Q: What does r²SCAN give for ZnCs2F4 in I4/mmm, No. 139?
A: The mass per unit volume is 5.12 g/cm³, the energy relative to competing phases is -13 meV per atom and the atomization energy per atom is 3.75 eV per atom.

Task: estimate the GGA-PBE result for natisite-type lithium vanadyl silicate.
Answer: mass per unit volume 3.11 g/cm³ and atomization energy per atom 5.68 eV per atom

Q: What does r2SCAN+U+rVV10 give for VTcCl6 in P-31c?
A: The mass per unit volume is 3.30 g/cm³ and the energy relative to competing phases is -43 meV per atom.

Task: estimate the r²SCAN result for PrNaTe2 in Fd-3m, No. 227.
Answer: mass per unit volume 5.10 g/cm³ and energy relative to competing phases -79 meV per atom

Q: What does r²SCAN give for Be (beryllium) in Pnma, No. 62?
A: The mass per unit volume is 1.87 g/cm³, the energy relative to competing phases is 56 meV per atom, the atomization energy per atom is 3.74 eV per atom and the density of states at the Fermi energy is 0.08 per eV per atom.
Experimentally, Be (P63/mmc) has a density of 1850 kg/m³, or 1.85 g/cm³ (at STP). Experimentally, Be (hcp, P63/mmc) has a cohesive energy of 3.32 eV per atom (0 K).

Task: estimate the r²SCAN result for Sr5Sn2As6 in Pbam.
Answer: mass per unit volume 4.91 g/cm³, energy relative to competing phases -12 meV per atom and atomization energy per atom 3.60 eV per atom

Task: estimate the r²SCAN result for tetragonal SnPtMn2 in I-4m2, No. 119.
Answer: mass per unit volume 10.67 g/cm³, atomization energy per atom 4.20 eV per atom and density of states at the Fermi energy 0.28 per eV per atom

Task: estimate the r2SCAN+D4 result for C3N2S6 in P1, No. 1.
Answer: mass per unit volume 2.07 g/cm³ and energy relative to competing phases 381 meV per atom

Q: What does r2SCAN+rVV10 give for C28P10SCl6 in P3?
A: The mass per unit volume is 2.09 g/cm³, the energy relative to competing phases is 23 meV per atom, the atomization energy per atom is 5.97 eV per atom and the density of states at the Fermi energy is 0.00 per eV per atom.

Task: estimate the GGA-PBE result for OsSbTe in P21/c, No. 14.
Answer: mass per unit volume 10.64 g/cm³, energy relative to competing phases 10 meV per atom and atomization energy per atom 4.57 eV per atom
In the lab, it shows a density of 10.96 g/cm³ (arsenopyrite type, 298 K, X-ray density).

Q: What does r2SCAN+rVV10 give for Mg3PoSe2 in Cc, No. 9?
A: The mass per unit volume is 4.19 g/cm³, the energy relative to competing phases is 36 meV per atom and the atomization energy per atom is 3.41 eV per atom.

Q: What does r2SCAN+rVV10 give for CaOsN2 in Cm (no spin)?
A: The mass per unit volume is 9.55 g/cm³ and the atomization energy per atom is 5.55 eV per atom.

Task: estimate the r²SCAN result for W2NaO6 in Fm-3m, No. 225.
Answer: mass per unit volume 7.18 g/cm³, energy relative to competing phases 2 meV per atom, atomization energy per atom 6.12 eV per atom and density of states at the Fermi energy 0.15 per eV per atom

Task: estimate the r²SCAN result for Be2AuN in P3m1, No. 156.
Answer: mass per unit volume 9.44 g/cm³, energy relative to competing phases 126 meV per atom, atomization energy per atom 4.63 eV per atom and density of states at the Fermi energy 0.09 per eV per atom

Task: estimate the r²SCAN result for MgSb2As2 in P21/c.
Answer: mass per unit volume 5.10 g/cm³, energy relative to competing phases 36 meV per atom and atomization energy per atom 2.75 eV per atom

Q: What does r2SCANh give for MnAgNaTe2 in Fdd2, No. 43?
A: The mass per unit volume is 4.79 g/cm³.

Task: estimate the r2SCAN+U result for VFe3Li4O8 in P1, No. 1.
Answer: mass per unit volume 3.46 g/cm³ and energy relative to competing phases 53 meV per atom

Task: estimate the r²SCAN result for SnGaBaH in P3m1, No. 156.
Answer: mass per unit volume 5.60 g/cm³ and energy relative to competing phases -14 meV per atom

Task: estimate the r²SCAN result for Mn2Ti Laves phase.
Answer: mass per unit volume 6.15 g/cm³, atomization energy per atom 3.85 eV per atom and density of states at the Fermi energy 0.561 per eV per atom

Task: estimate the r²SCAN result for LaCaF5 in I-4m2, No. 119.
Answer: mass per unit volume 5.01 g/cm³, energy relative to competing phases 77 meV per atom and atomization energy per atom 5.80 eV per atom

Q: What does GGA-PBE give for EuCaO2 in R-3m, No. 166?
A: The mass per unit volume is 6.10 g/cm³, the energy relative to competing phases is 35 meV per atom, the atomization energy per atom is 5.36 eV per atom and the density of states at the Fermi energy is 0.41 per eV per atom.

Q: What does GGA-PBE give for Co2SrGe2 in I4/mmm, No. 139?
A: The mass per unit volume is 6.56 g/cm³, the energy relative to competing phases is -85 meV per atom, the atomization energy per atom is 4.24 eV per atom and the density of states at the Fermi energy is 0.41 per eV per atom.

Task: estimate the r²SCAN result for Cd2Os(CN)6 (cadmium hexacyanoosmate(II)) in P-31m, No. 162.
Answer: mass per unit volume 4.09 g/cm³, energy relative to competing phases 114 meV per atom and atomization energy per atom 5.54 eV per atom

Q: What does r2SCAN+rVV10 give for Cs2S2 (dicesium disulfide) in P-62m, No. 189?
A: The mass per unit volume is 3.54 g/cm³, the energy relative to competing phases is 13 meV per atom and the atomization energy per atom is 3.08 eV per atom.
In experiments on Cs2S2 (Immm), the density is 3.83 g/cm³.